Calculated properties

formula	space group	method	volume [Å³/atom]
orthorhombic NaSrBi₂O₆	Pmc2₁	r2SCAN	14.3
trigonal Rh₂In₂Sb	P3̄m1	r2SCAN	19.3
tetragonal CaRh₂Si₂	I4/mmm	r2SCAN+rVV10	16.5
ThOI2	P63/mmc	r2SCAN+rVV10	28.8